Computed values

* LaCrSi in P4/nmm: MACE-MPA-0 (machine-learned potential) lowest zone-center optical phonon frequency (negative if imaginary) 72.09 cm⁻¹
* AgCu7 in Fm-3m, #225: BEEF-vdW lowest zone-center optical phonon frequency (negative if imaginary) 81.25 cm⁻¹
* Bi4Mg5Sr in P-3m1, #164: SevenNet-l3i5 (machine-learned potential) lowest zone-center optical phonon frequency (negative if imaginary) 23.65 cm⁻¹
* In3AuPt2Gd3 in P-62m, #189: SevenNet-l3i5 (machine-learned potential) lowest zone-center optical phonon frequency (negative if imaginary) 54.70 cm⁻¹
* Al5Ga2As4Sb3 in R3m, #160: PET-OMat-S (machine-learned potential) lowest zone-center optical phonon frequency (negative if imaginary) 30.97 cm⁻¹
* TiCo5 in Cm: PBEsol lowest zone-center optical phonon frequency (negative if imaginary) 115.7 cm⁻¹
* rutile MgF2 in P42/mnm, -3% biaxial strain in the (001) plane: r2SCAN lowest zone-center optical phonon frequency (negative if imaginary) 43.61 cm⁻¹
* V4N in Pm-3m, #221: r2SCAN lowest zone-center optical phonon frequency (negative if imaginary) 191.2 cm⁻¹
* NaLiHgTe2 in I-4m2: PBEsol lowest zone-center optical phonon frequency (negative if imaginary) 31.51 cm⁻¹
* AlCoRuTi in Pmmm, #47: r2SCAN lowest zone-center optical phonon frequency (negative if imaginary) 207.3 cm⁻¹
* ordered In0.25Al0.75P0.75Sb0.25 in Pmm2, #25: PET-MAD-S 1.6 (machine-learned potential) lowest zone-center optical phonon frequency (negative if imaginary) 64.49 cm⁻¹
* SnLi3Sr4 in Pmm2, #25: PET-OMat-S (machine-learned potential) lowest zone-center optical phonon frequency (negative if imaginary) 35.61 cm⁻¹
* MgPb4Se3Te2 in R-3m, #166: PET-OMat-S (machine-learned potential) lowest zone-center optical phonon frequency (negative if imaginary) 28.38 cm⁻¹
* Sn3TiS8 in R-3m, #166: MACE-MPA-0 (machine-learned potential) lowest zone-center optical phonon frequency (negative if imaginary) 53.27 cm⁻¹
* Ni4Co in I4/mmm, #139: LDA lowest zone-center optical phonon frequency (negative if imaginary) 138.2 cm⁻¹
* Sn2SrTe3 in P-3m1, #164: LDA lowest zone-center optical phonon frequency (negative if imaginary) 55.63 cm⁻¹
* Li2SiO3 in Cmc21, +3.6% uniaxial strain along [010]: PBEsol lowest zone-center optical phonon frequency (negative if imaginary) 202.0 cm⁻¹, mean electronic dielectric constant ε_∞ 2.711, static refractive index n(0) averaged over directions 1.646; vs experiment: unstrained Li2SiO3 (Cmc21): refractive index = 1.604 (greatest principal value)
* GaCuNi2 in P4/mmm, #123: WC lowest zone-center optical phonon frequency (negative if imaginary) 175.8 cm⁻¹
* Ag3SH2 in Immm: SevenNet-l3i5 (machine-learned potential) (remark: doubtful: it relaxed to a cell whose proportions differ from the given one's by over 8%) lowest zone-center optical phonon frequency (negative if imaginary) -56.29 cm⁻¹
* ZnCd2S2Se in P3m1, #156, at 1.5 gigapascals: PET-MAD-S 1.6 (machine-learned potential) lowest zone-center optical phonon frequency (negative if imaginary) 31.42 cm⁻¹
* Pb2TeS in P4/mmm: PET-OMat-S (machine-learned potential) lowest zone-center optical phonon frequency (negative if imaginary) -83.46 cm⁻¹
* SnZr3TaO10 in R3m, #160: MACE-MPA-0 (machine-learned potential) lowest zone-center optical phonon frequency (negative if imaginary) 58.37 cm⁻¹
* K2Ru4As3P in Amm2: PBEsol lowest zone-center optical phonon frequency (negative if imaginary) 97.04 cm⁻¹
* ordered Mg0.5Cd0.5O in P4/nmm, #129: SOGGA lowest zone-center optical phonon frequency (negative if imaginary) 80.44 cm⁻¹
* ordered Cd0.6Hg0.4Se0.4Te0.6 in Cm, #8: PBEsol (remark: doubtful: it relaxed to a cell whose proportions differ from the given one's by over 8%) lowest zone-center optical phonon frequency (negative if imaginary) 17.51 cm⁻¹
* BaKP in F-43m, #216: PBEsol lowest zone-center optical phonon frequency (negative if imaginary) 115.8 cm⁻¹, n_e − n_o 0.000
* NiBa4SbO8 in Cmmm, #65: SevenNet-0 (machine-learned potential) lowest zone-center optical phonon frequency (negative if imaginary) 72.06 cm⁻¹
* Pb3CdSe4 in I4/mmm: GFN1-xTB (tight binding) lowest zone-center optical phonon frequency (negative if imaginary) 36.07 cm⁻¹
* La5BaTe8 in I-4, #82: PBEsol lowest zone-center optical phonon frequency (negative if imaginary) 66.03 cm⁻¹
* Y3AgO in P4/mbm: PET-OMat-S (machine-learned potential) lowest zone-center optical phonon frequency (negative if imaginary) 47.11 cm⁻¹
* PbSnCdMgS4 in I-4, #82: PET-OMat-S (machine-learned potential) lowest zone-center optical phonon frequency (negative if imaginary) 48.31 cm⁻¹
* AlGaS3 in Cmc2_1, #36: PET-OMAD-S+D3(BJ) (machine-learned potential) lowest zone-center optical phonon frequency (negative if imaginary) 67.48 cm⁻¹